DFT results

[r²SCAN] Li5NiN3 [Cm]: volume = 9.5 Å^3/atom
[HSE06] rhombohedral Cs3RbO2 [R3m]: formation energy per atom = -0.89 eV atom⁻¹